At the r2SCAN level, the 3C polytype of SiC (F-43m) with thallium substituting for 3.12% of the carbon at a dopant density of 1.5×10²¹ cm⁻³ (neutral dopants in a periodic supercell, undoped r2SCAN lattice parameters, without SOC) (remark: not checked against measurements) shows a computed mean energy of the second-lowest majority-spin impurity band in the gap (above the valence band edge) of 1.68 eV, a computed bottom of the second-lowest majority-spin impurity band in the gap (above the valence band edge) of 1.54 eV, a computed top of the second-lowest majority-spin impurity band in the gap (above the valence band edge) of 1.92 eV, a filling of the second-lowest majority-spin impurity band in the gap of 100 %, a share on Tl of the second-lowest majority-spin impurity band in the gap of 30 % and a share on Tl's neighbors of the second-lowest majority-spin impurity band in the gap of 24 %.
According to HSE06 on r2SCAN geometries, C-doped InAlP2 (P-4m2, 1.4×10²¹ cm⁻³, 12.5% of In sites substituted) (chemically ordered alloy, neutral supercell dopants, host r2SCAN lattice constants, m site symmetry, SOC neglected) (remark: not checked against measurements; another form is close in energy, and other methods may prefer it) has a computed mean energy of the second-lowest majority-spin impurity band in the gap (above the valence band edge) of 2.11 eV, a computed bottom of the second-lowest majority-spin impurity band in the gap (above the valence band edge) of 1.63 eV, a computed top of the second-lowest majority-spin impurity band in the gap (above the valence band edge) of 2.26 eV, a filling of the second-lowest majority-spin impurity band in the gap of 0.0 %, a share on C of the second-lowest majority-spin impurity band in the gap of 11 % and a share on C's neighbors of the second-lowest majority-spin impurity band in the gap of 25 %.
According to r2SCAN, 4H-SiC (P63mc) at a substitutional V doping level of 7.6×10²⁰/cm³ (1.56% of Si lattice sites) (neutral impurity under periodic boundary conditions, cubic-like (k) site surrounded by 4 C, site-symmetry group m (Cs), cell held at the undoped r2SCAN lattice, without spin-orbit coupling) (remark: not checked against measurements; another form is close in energy, and other methods may prefer it) has a computed mean energy of the second-lowest majority-spin impurity band in the gap (above the valence band edge) of 1.78 eV, a computed bottom of the second-lowest majority-spin impurity band in the gap (above the valence band edge) of 1.74 eV, a computed top of the second-lowest majority-spin impurity band in the gap (above the valence band edge) of 1.81 eV, a filling of the second-lowest majority-spin impurity band in the gap of 0.0 %, a share on V of the second-lowest majority-spin impurity band in the gap of 84 % and a share on V's neighbors of the second-lowest majority-spin impurity band in the gap of 3 %.